Computed values

SOGGA run on stannite Cu2CdGeTe4, Ag replacing Cu, 1 in every 8 substituted finished: substitution energy = 0.15 eV
r2SCAN+SOC run on Sc2SbTe [#123], P replacing Te, 1 in every 8 substituted (remark: doubtful: it includes the strain energy of another functional's geometry) finished: substitution energy = -1.00 eV
mBEEF run on MnC4N6 [#136], O replacing N (next to 1 C), 1 in every 24 substituted (remark: not the ground state; doubtful: it includes the strain energy of another functional's geometry) finished: substitution energy = -1.17 eV
HSE12 run on Fr2Te3 [#36] finished: calculated band gap = 1.51 eV
r2SCAN meta-GGA run on Ge2Si [I41/amd], (101) surface, 11.6 Å film, hydrogen-capped finished: ionization energy = 4.55 eV
HSE06 hybrid DFT run on ordered Ga0.25Al0.75As0.625Sb0.375 [#8], neutral As-on-Ga antisite (next to 2 As and 2 Sb), 32-atom supercell, elemental reference states (remark: doubtful: it includes the strain energy of another functional's geometry) finished: formation energy = 2.01 eV
TM run on Pd23SiIn8 [I-4m2] finished: density of states within about 0.4 eV of the Fermi level = 0.453 states/eV per atom
WC run on Ta2W [I4/mmm], (001) surface, 14.6 Å film finished: density of states within about 0.2 eV of the Fermi level = 0.843 states/eV per atom
r2SCAN+D3(BJ) run on Sb2SeTe2 [#2], 2D sheet, 2L finished: electron affinity = 4.40 eV
DFT (PBEsol) run on Na5AgAs2S8 [#6] (remark: doubtful) finished: electron effective mass = 0.38 electron masses
DFT (PBEsol) run on SrYPb6 [Fm-3m] finished: formation energy = -0.37 eV per atom
HSE06 hybrid DFT run on CdCoOS, (100) thin film, around 11 Å in thickness, indices relative to the ordered structure's axes, outermost Cd exchanged for Pb (remark: doubtful: the cells may differ in a second way, such as a distortion that only some of them made, so their differences needn't come from the stated change) finished: largest spin moment on one atom = 2.544 μB
PET-OMAD-S (machine-learned potential) run on PdSe [#84], Y replacing Pd (site 1 of 3), 1 in every 16 substituted finished: substitution energy = -3.11 eV
r2SCAN meta-GGA run on Y2PdCuAl4(010) [#38], slab thickness = 10.6 Å finished: mean distance to the nearest neighbour = 2.631 Å, distance between the film's outermost nuclei = 8.556 Å, shortest distance between two atoms = 2.502 Å
HSE06 hybrid DFT run on Ag3Bi3ZrS8 [#166], neutral Ag-on-Bi antisite, simulation box of 30 atoms finished: calculated widest gap near the Fermi level = 1.013 eV, calculated gap between filled and empty levels = 0.127 eV
HSE06 hybrid DFT run on Ta2V2C3(001) [#12], slab thickness = 14.9 Å finished: density of states within about 0.2 eV of the Fermi level = 0.332 states/eV per atom